Simulation summary

## SnO₂ in P3₁21, trigonal
LDA results
remark: doubtful: it includes the strain energy of another functional's geometry
enthalpy of formation: -1.55 eV/atom
measured: SnO2 (rutile, P42/mnm): formation enthalpy = -138.8 kcal/mol, or -2.006 eV/atom

## Hf₂P₃I₃ in Pm, monoclinic
PBE results
remark: doubtful: it includes the strain energy of another functional's geometry
enthalpy of formation: -0.44 eV/atom

## Fe₂Pt₈CoNi₅ in I4̄2m, tetragonal
LDA results
remark: doubtful: it includes the strain energy of another functional's geometry
enthalpy of formation: -0.04 eV/atom

## Sb₂STe₂ in R3m, rhombohedral, ultrathin sheet, thickness 1 layer
SevenNet-l3i5+D3(BJ) (machine-learned potential) results
enthalpy of formation: -0.10 eV/atom